Computed values

compound, space group, method, result
Zr4CuGa3, Pmm2, DFT (r2SCAN), zz component of the Cu electric-field-gradient tensor in its principal axis system 1.96 ×10²¹ V/m²; quadrupole asymmetry parameter for copper 0.88; abs(CQ) for Cu 10.4 MHz; position of the highest-frequency peak in the copper NQR spectrum 5.83 MHz
CoB2S4O16, P21/c, r2SCAN+U, mh* (10° from a) 25 m_0; mh* along b 34 m_0
La₂ScHfP₄, "P2/m, #10", DFT (r2SCAN), color coordinate L* 68; CIELAB a* -1; b* -1; metric chroma C*ab 2
Li₅PS₄Cl₂, "Amm2, #38", DFT (r2SCAN), zz component of the P electric-field-gradient tensor in its principal axis system 0.30 ×10²¹ V/m²; quadrupole asymmetry parameter for phosphorus 0.28; zz component of the Cl electric-field-gradient tensor in its principal axis system 1.68 ×10²¹ V/m²; quadrupole asymmetry parameter for chlorine 0.53; abs(CQ) for Cl 3.32 MHz; position of the highest-frequency peak in the chlorine NQR spectrum 1.73 MHz
CuRuO₄, "I4₁/a, #88", r2SCAN+U+rVV10, zz component of the Cu electric-field-gradient tensor in its principal axis system 0.50 ×10²¹ V/m²; quadrupole asymmetry parameter for copper 0.00; abs(CQ) for Cu 2.69 MHz; position of the highest-frequency peak in the copper NQR spectrum 1.34 MHz; zz component of the Ru electric-field-gradient tensor in its principal axis system -4.63 ×10²¹ V/m²; quadrupole asymmetry parameter for ruthenium 0.00
Rb₂LiCeI₆, "Fm3̄m, #225", r2SCAN+U, volume 44.7 A^3/atom
Pt₁₂AuSb₃, "P4/mmm, #123", DFT (r2SCAN), mean net atomic charge of Pt from Bader analysis -0.27 e; mean net atomic charge of Au from Bader analysis 0.00 e; mean net atomic charge of Sb from Bader analysis 1.08 e
FrCu₂BrCl₂, "P2₁/m, #11", hybrid DFT (HSE06), calculated VBM–CBM gap 3.27 eV
Y2Co2Te, P63/mmc, DFT (r2SCAN), 4d-projected local density of states at the Fermi level per eV per yttrium atom 0.48; 3d-projected local density of states at the Fermi level per eV per cobalt atom 0.22; 5s-projected local density of states at the Fermi level per eV per tellurium atom 0.006; 5p-projected local density of states at the Fermi level per eV per tellurium atom 0.054
Mg₆Pt₅Ga, "Immm, #71", DFT (r2SCAN), mean net atomic charge of Mg from Bader analysis 1.60 e; mean net atomic charge of Pt from Bader analysis -1.88 e; mean net atomic charge of Ga from Bader analysis -0.22 e
HfCrRuGa, F-43m, DFT (r2SCAN), elastic modulus c11 264 GPa; elastic modulus c12 125 GPa; elastic modulus c44 118 GPa
La₂Au₃ZnAl₄, "P4̄m2, #115", DFT (r2SCAN), imaginary part of the dielectric constant due to interband transitions at 3 eV 9.8; imaginary part of the dielectric constant due to interband transitions at 5 eV 8.6
CaEuBi, "I4/mmm, #139", hybrid DFT (HSE06), calculated VBM–CBM gap 0.41 eV
ZrNi4B, P6/mmm, DFT (r2SCAN), worst-axis ρ0λ 16.3 ×10⁻¹⁶ Ω m²
ZnIn₂TiO₆, "R3, #146", DFT (r2SCAN), "in-plane (ab) hole effective mass 1.5 m_0; m*h,∥c 4.3 m_0"
Cs₂Hg₂UCl₆, "C2/m, #12", r2SCAN+rVV10 shifted to the HSE06 gap, n at 589 nm along the indicatrix axis 10° from the crystallographic c axis 1.81; 589 nm index of refraction with vibration direction approximately normal to (100) 1.84; nb(589 nm) 1.85
Au₄Al₂Sn, "R3̄m, #166", DFT (r2SCAN), mean net atomic charge of Au from Bader analysis -1.11 e; mean net atomic charge of Al from Bader analysis 1.92 e; mean net atomic charge of Sn from Bader analysis 0.59 e
BaZnFeF₇, "P2₁/c, #14", r2SCAN+U, dE_g/dP -20.8 meV/GPa; calculated bandgap volume deformation potential αV 1.34 eV; calculated derivative of the smallest direct gap with respect to ln V 1.29 eV; fractional change in magnetic moment per fractional change in volume 0.00; inverse volume compressibility 64.6 GPa
Rh5GeSi2, Pbam, DFT (r2SCAN), unscreened Drude plasma energy 2.72 eV; minimum Drude plasma frequency over polarization directions 2.21 eV; lowest volume plasmon energy Ep 20.89 eV; solar energy absorption of an opaque layer 44 %; fraction of daylight transmitted by a 10-nm-thick film 20 %; hyperbolic bandwidth 0.00 eV
HoRu₂SiC, "Cmcm, #63", DFT (r2SCAN), color coordinate L* 75; CIELAB a* -2; b* 3; metric chroma C*ab 3
Sc₂Pt, "Pnma, #62", DFT (r2SCAN), hyperbolic bandwidth 0.00 eV; mean imaginary part of the interband dielectric function from 800 to 2500 nm 28
Ag₈AuF₆, "P3̄, #147", DFT (r2SCAN), unscreened Drude plasma energy 2.75 eV; minimum Drude plasma frequency over polarization directions 0.38 eV; solar energy absorption of an opaque layer 67 %; fraction of daylight transmitted by a 10-nm-thick film 66 %; hyperbolic bandwidth 0.99 eV; mean imaginary part of the interband dielectric function from 800 to 2500 nm 2.9
Sn₂GeTe₃, "Pm, #6", r2SCAN+rVV10, electron mass 2° off the c-axis 0.14 m_0; conduction-band effective mass along b 0.21 m_0; electron effective mass at 2° from the normal to the bc plane 0.34 m_0
Y3Ni2Au, P4/mmm, DFT (r2SCAN), imaginary part of the dielectric constant due to interband transitions at 3 eV 7.3; imaginary part of the dielectric constant due to interband transitions at 5 eV 9.7